First-principles data

hydroxylated α-Al2O3(0001), with 5.1 terminal OH and 5.1 bridging OH per nm², recoil ejection of Al(OH) from the surface, T = 0 K, supercell area 1.37 nm², one trajectory following a 14.98 eV outward normal recoil of the whole Al(OH) species, with its Al atom 2.31 Å deeper than the topmost atom and 3 Al–O bonds to the surface by r2SCAN molecular dynamics -> force pulling the Al(OH) back (at 108.79 fs) 0.09 eV/Å